First-principles data

According to DFT-LDA, the Pd_Pt defect in In5PtZr (#123) (sublattice concentration 1/4) has a density of states within about 0.4 eV of the Fermi level of 0.487 states/eV per atom.
At the v2-sregTM level, the Si_C defect in α-diniobium carbide (#62) (sublattice concentration 1/8) shows a density of states within about 0.4 eV of the Fermi level of 0.499 states/eV per atom.
According to vdW-DF-cx, the P_As⁰ defect (site 2 of 5) in Al2As5Ga6P3 (#6) (32-atom supercell, referenced to the pure elements) (remark: doubtful: it includes the strain energy of another functional's geometry) has a defect formation energy of -0.22 eV.
At the vdW-DF level, Cr3Fe2Ir4 (Immm) (remark: not the ground state; doubtful) shows a density of states within about 0.4 eV of the Fermi level of 1.062 states/eV per atom, a spin polarisation near the Fermi level of -9.30 % and a largest spin moment on one atom of 2.484 μB.
According to SevenNet-l3i5 (machine-learned potential), the (110) facet of rutile magnesium fluoride (#136) (13.1 Å thick film) has a surface energy of 0.57 J/m².
According to HSE06 hybrid DFT, Al6CuNi2Pt3 (#10) has a density of states within about 0.4 eV of the Fermi level of 0.247 states/eV per atom.
At the r2SCAN meta-GGA level, Cs2TeO3 (P3) shows a computed widest gap near the Fermi level of 3.883 eV and a computed gap between filled and empty levels of 3.883 eV.
According to AM05, the Lu_Sc defect (next to 8 Sc and 4 Zr) in MgSc4Zr (#123) (sublattice concentration 1/16) has a density of states within about 0.4 eV of the Fermi level of 1.496 states/eV per atom.